Calculated properties

amorphous HfO₂ with 6.7 OH per 100 Å², then with 6.7 OH per 100 Å² replaced by F, recoil ejection of HfF from the surface, kick along the outward normal to the group HfF as a whole with ligands that it shared with its neighbours, which has 4 Hf-O, 2 Hf-F and 1 F-Hf bonds to the surface and whose Hf lies 3.49 Å below the highest atom, 1.19 nm² cell at 0 K, one trajectory after a recoil of 25.7 eV, the departing fragment being the kicked atoms with any ligands that hung on them, less any that have broken away by r2SCAN molecular dynamics (remark: a learned potential made the glass) → kinetic energy of the departing fragment along the normal (at 98.5 fs) 6.21 eV, kinetic energy of the departing fragment along the normal (at 118.93 fs) 5.99 eV, kinetic energy of the departing fragment along the normal (at 139.96 fs) 5.65 eV, kinetic energy of the departing fragment along the normal (at 161.51 fs) 5.37 eV, kinetic energy of the departing fragment along the normal (at 185.34 fs) 4.55 eV, kinetic energy of the departing fragment along the normal (at 208.08 fs) 3.57 eV